Calculated properties

Hf2Nb2CN3 (1 1 0) (P2/m), 8.0 Å thick film / HISS (remark: doubtful: it includes the strain energy of another functional's geometry) / surface energy σ 2.16 J/m^2
CsCl-type IrAl, Pd substitutional on Al, on 1 of 16 sublattice sites / DFT-r2SCAN / substitutional energy 2.46 eV
zirconium molybdenum telluride ZrMoTe4 (Cm) / DFT-HSE06 (remark: doubtful: it includes the strain energy of another functional's geometry) / E_f -0.55 eV/atom
KPuCO5 (P63/mmc) / DFT-r2SCAN / largest on-site spin moment 3.283 μB
L12 VIr3 (3 1 1), 4.6 Å thick film / DFT-r2SCAN / E_vac − EF 5.02 eV
Na6S2O9 (I4/mmm), neutral S vacancy defect, 34-atom supercell, referenced to the pure elements / DFT-r2SCAN / E_f 13.93 eV
In3GaTeSe3 (R3m), Zn substitutional on Ga, on 1 of 4 sublattice sites / HSE06+D3(BJ) / calculated largest energy gap near the Fermi level 0.629 eV / calculated highest occupied to lowest unoccupied eigenvalue gap 0.000 eV
cesium platinum fluoride Cs2PtF6 (Fm-3m), (1 1 0) slab, 9.5 Å thick film / PBE0@PBE / E_vac − E_CBM 3.13 eV